* monoclinic Zn<sub>2</sub>Sn<sub>2</sub>As<sub>3</sub>P (C2): ensemble Monte Carlo (on r2SCAN's valleys corrected by HSE06) electron drift velocity reduction from E<sub>peak</sub> to 2E_peak 33 %, peak electron drift velocity 2.27 10⁷ cm/s, E-field to attain 90% of max. electron velocity 2.4 kV/cm, Monte Carlo electron mobility along the field 13000 cm²/(V s), electric field at peak electron drift velocity 3.3 kV/cm, mean electron energy ⟨E⟩ (F = 100 kV/cm) 0.729 eV
* cubic Ti<sub>3</sub>ZnN (Pm-3m): r2SCAN D<sub>calc</sub> 5.43 g/cm^3, energy relative to the most stable decomposition products 23 meV atom⁻¹, atomisation energy per atom 5.04 eV per atom, Fermi-level density of states 0.61 per eV per atom
* tetragonal Ca<sub>5</sub>Ga<sub>2</sub>Bi (I4/mcm): r2SCAN net spin moment 0.12 Bohr magnetons per atom
* tetragonal Zn<sub>2</sub>TeS (I-42d), temperature: 300, bands: hse06, carriers: electrons, doping: 19: strained cells' levels (r2SCAN, without spin-orbit coupling) electron DP constant 6.7 eV
* orthorhombic NiPdSi<sub>2</sub> (Pmc2<sub>1</sub>), (110) face, spin-paired calculation: r2SCAN surface energy γ 1.41 J/m^2
* monoclinic KScH<sub>2</sub>As<sub>2</sub>O<sub>8</sub> (C2/c): the Bethe-Salpeter equation for an X-ray absorption spectrum (on r2SCAN's bands) (remark: at one of O's 4 sites) BSE absorption cross-section at the first O K-edge peak 2.16 Mb
* monoclinic CuMgInTe<sub>3</sub> (Cm): HSE06 calculated minimum vertical gap between the valence and conduction bands 1.42 eV
* tetragonal HfMn<sub>3</sub> (I4mm): r2SCAN average volume per atom 16.1 Å3/atom